First-principles data

PBE0@PBE run on Y2Zr2O7 (Fd-3m) finished: calculated minimum direct energy gap = 5.387 eV
r2SCAN+D3(BJ) run on cesium strontium bromide (Pnma, #62), +3% (001) biaxial strain finished: calculated minimum direct energy gap = 5.040 eV